crystal, symmetry, case, method, result
La2GeMoO8, I-4, +2.4% biaxial strain in the (001) plane, r2SCAN+SOC, "energy relative to the unstrained cell 10.74 meV/atom; mean in-plane stress, positive in tension 5.072 GPa"
Al2BP2As, "P3m1, trigonal", "biaxial ε_∥ = -0.5%, (10-10) plane", r2SCAN, "energy relative to the unstrained cell 0.655 meV/atom; mean in-plane stress, positive in tension -1.119 GPa"
LiZrPtGa, F-43m, "+4.5% biaxial strain in the (001) plane, other dimensions held", PET-MAD-S 1.6 (machine-learned potential), "energy relative to the unstrained cell 48.10 meV/atom; mean in-plane stress, positive in tension 9.829 GPa"
cadmium diarsenide, "I4_122, tetragonal", "ε_[110] = -2.25%, uniaxial", r2SCAN, "energy relative to the unstrained cell 2.766 meV/atom; uniaxial stress, positive in tension -1.554 GPa"
LaNbO4, I41/a, -1.5% uniaxial strain along [001], r2SCAN+SOC, "energy relative to the unstrained cell 1.342 meV/atom; uniaxial stress, positive in tension -2.037 GPa"
KZn2BO3Cl2, "R32, rhombohedral", "biaxial ε_∥ = +0.75%, (0001) plane", r2SCAN, "energy relative to the unstrained cell 0.793 meV/atom; mean in-plane stress, positive in tension 0.818 GPa"
cobalt monoboride, "Pnma, orthorhombic", "biaxial ε_∥ = -0.8%, (001) plane", HSE06, "energy relative to the unstrained cell 1.727 meV/atom; mean in-plane stress, positive in tension -4.696 GPa"
ordered Sc0.5Al0.5N, "P-4m2, tetragonal", "biaxial ε_∥ = +1%, (001) plane", PET-OMat-S+D3(BJ) (machine-learned potential), "energy relative to the unstrained cell 1.450 meV/atom; mean in-plane stress, positive in tension 1.859 GPa"